Computed values

1. orthorhombic Ga3 In1 Zn4 Zr8 (Immm, no. 71): SOGGA DOS within ~0.4 eV of EF 0.701 states/eV per atom
2. W3Mo3Ni2 (P4mm), neutral W vacancy (next to 4 Mo, 4 Ni and 4 W), 32-atom cell: r²SCAN+rVV10 DOS within ~0.4 eV of EF 0.864 states/eV per atom
3. Y3PdZn3Si2 (P31m), neutral Y vacancy, 27-atom cell: DFT (PBEsol) DOS within ~0.4 eV of EF 0.457 states/eV per atom
4. Ag5Cu3 (Pmm2): BEEF-vdW DOS within ~0.4 eV of EF 0.271 states/eV per atom
5. trigonal Pt5 Rh2 Ru7 (P3m1, no. 156): DFT (PBEsol) DOS within ~0.4 eV of EF 1.177 states/eV per atom, G_VRH 104.2 GPa, E_VRH 281.1 GPa, elastic stiffness c11 520.0 GPa, elastic stiffness c12 210.6 GPa, elastic stiffness c13 209.6 GPa
6. tetragonal Mg1 Ti1 Zn6 (P4/mmm, no. 123): AM05 DOS within ~0.4 eV of EF 0.544 states/eV per atom
7. Ba2Sr2Cu (P4/mmm): v2-sregTM DOS within ~0.4 eV of EF 1.173 states/eV per atom
8. cubic BaNbO₃, Ta-for-Nb substitution, site fraction 1/8: HSE12s (remark: doubtful: the k-mesh, or the interpolation on it, may be too coarse) DOS within ~0.4 eV of EF 0.246 states/eV per atom